Q: What does r2SCAN+rVV10 with HSE06 band edges give for Fm-3m Pt(110) on I-42d ZnGeP2(110) (remark: this method failed a lab check: a barrier's change between two metals on one substrate)?
A: The electron barrier height is 1.01 eV and the hole barrier height is 0.862 eV.

Task: estimate the r2SCAN+rVV10 with HSE06 band edges result for Mo5Si3(110) deposited on CuInSe2(110) (remark: this method failed a lab check: a barrier's change between two metals on one substrate).
Answer: electron barrier height -0.301 eV and hole barrier height 1.04 eV

Task: estimate the r2SCAN+rVV10 with HSE06 band edges result for NiSi2(110) deposited on CdGeAs2(100) (remark: this method failed a lab check: a barrier's change between two metals on one substrate).
Answer: electron barrier height 0.285 eV and hole barrier height 0.169 eV

Task: estimate the r2SCAN+rVV10 with HSE06 band edges result for WP2(111) deposited on BaMg2P2(0001) (remark: this method failed a lab check: a barrier's change between two metals on one substrate).
Answer: electron barrier height 0.581 eV and hole barrier height 1.18 eV

Q: What does r2SCAN+rVV10 with HSE06 band edges give for Ag(100) deposited on InGaSb2(001) [zincblende (100)] (remark: this method failed a lab check: a barrier's change between two metals on one substrate)?
A: The electron barrier height is 0.106 eV and the hole barrier height is 0.00692 eV.

Task: estimate the r2SCAN+rVV10 with HSE06 band edges result for Pd5B2(201) deposited on Ba3As2O8(01-12) (remark: this method failed a lab check: a barrier's change between two metals on one substrate).
Answer: electron barrier height 2.15 eV and hole barrier height 4.12 eV

Q: What does r2SCAN+rVV10 with HSE06 band edges give for Fm-3m Co(111) on P63/mmc MoS2(0001) (remark: this method failed a lab check: a barrier's change between two metals on one substrate)?
A: The electron barrier height is 0.671 eV and the hole barrier height is 0.775 eV.
In the lab, Co on MoS2 shows a Schottky barrier for electrons of 38 meV (monolayer, flatband barrier, direct contact without hBN).

Task: estimate the r2SCAN+rVV10 with HSE06 band edges result for P-3m1 ZrTe2(0001) on I4/mmm BaO2(110) (remark: this method failed a lab check: a barrier's change between two metals on one substrate).
Answer: electron barrier height 2.75 eV and hole barrier height 1.10 eV

Task: estimate the r2SCAN+rVV10 with HSE06 band edges result for Ti5Si4(100) deposited on trigonal La2O3(0001) (remark: this method failed a lab check: a barrier's change between two metals on one substrate).
Answer: electron barrier height 1.68 eV and hole barrier height 3.60 eV

Q: What does r2SCAN+rVV10 with HSE06 band edges give for P63/mmc Tl(10-11) on P21/c ZrO2(11-1) (remark: this method failed a lab check: a barrier's change between two metals on one substrate)?
A: The electron barrier height is 1.15 eV and the hole barrier height is 4.05 eV.

Task: estimate the r2SCAN+rVV10 with HSE06 band edges result for ZrMo2(100) deposited on Sb2S3(100) (remark: this method failed a lab check: a barrier's change between two metals on one substrate).
Answer: electron barrier height 1.04 eV and hole barrier height 0.746 eV

Q: What does r2SCAN+rVV10 with HSE06 band edges give for TaRu(101) deposited on Hf2N2S(0001) (remark: this method failed a lab check: a barrier's change between two metals on one substrate)?
A: The electron barrier height is 0.0292 eV and the hole barrier height is 1.72 eV.

Task: estimate the r2SCAN+rVV10 with HSE06 band edges result for Pd3Sn(100) deposited on Na3PaF8(001) (remark: this method failed a lab check: a barrier's change between two metals on one substrate).
Answer: electron barrier height 1.94 eV and hole barrier height 4.37 eV

Task: estimate the r2SCAN with HSE06 band edges result for the TiGe2/Si(100) metal-semiconductor junction.
Answer: electron barrier height 0.281 eV and hole barrier height 0.838 eV

Q: What does r2SCAN+rVV10 with HSE06 band edges give for TmMg(110) deposited on TiO2(110) (P4_2/mnm) (remark: this method failed a lab check: a barrier's change between two metals on one substrate; 4f levels left out)?
A: The electron barrier height is 0.353 eV and the hole barrier height is 3.02 eV.

Task: estimate the r2SCAN+rVV10 with HSE06 band edges result for Pnma Ru2Si(001) on Cc Ga2Se3(010) (remark: this method failed a lab check: a barrier's change between two metals on one substrate).
Answer: electron barrier height 1.02 eV and hole barrier height 1.04 eV